Q: What does r2SCAN+rVV10 give for ordered Cs1.5Na0.5S [P21/m] (temperature: 300)?
A: The r2SCAN-BTE phonon thermal conductivity at 300 K, maximised over all directions is 0.89 W m-1 K-1, the κ_L (avg., isotopically pure, 300 K, r2SCAN-BTE) is 0.74 W m-1 K-1, the 4ph scattering rate Γ_4ph normalised by the total rate for heat-carrying modes at 300 K (BTE with r2SCAN force constants) is 15.9 %, the phonon mean free path at 50% cumulative lattice thermal conductivity at 300 K (BTE, r2SCAN) is 11.3 nm, the a-axis lattice thermal conductivity at 300 K (r2SCAN, phonon BTE) is 0.67 W m-1 K-1 and the κ_L along b at 300 K (r2SCAN, phonon BTE) is 0.89 W m-1 K-1.

Task: estimate the DFT (r2SCAN) result for Li2PtO2 [Immm].
Answer: r2SCAN-BTE phonon thermal conductivity at 300 K, maximised over all directions 26.59 W m-1 K-1

Q: What does DFT (r2SCAN) give for Sr3Al2O6 [C2/c] (temperature: 300)?
A: The r2SCAN-BTE phonon thermal conductivity at 300 K, maximised over all directions is 2.97 W m-1 K-1, the κ_L (avg., isotopically pure, 300 K, r2SCAN-BTE) is 2.15 W m-1 K-1, the 4ph scattering rate Γ_4ph normalised by the total rate for heat-carrying modes at 300 K (BTE with r2SCAN force constants) is 12.3 %, the phonon mean free path at 50% cumulative lattice thermal conductivity at 300 K (BTE, r2SCAN) is 10.2 nm, the a-axis lattice thermal conductivity at 300 K (r2SCAN, phonon BTE) is 2.38 W m-1 K-1 and the κ_L along b at 300 K (r2SCAN, phonon BTE) is 1.60 W m-1 K-1.

Q: What does r2SCAN+rVV10 give for OsSbTe [P21/c]?
A: The r2SCAN-BTE phonon thermal conductivity at 300 K, maximised over all directions is 22.72 W m-1 K-1.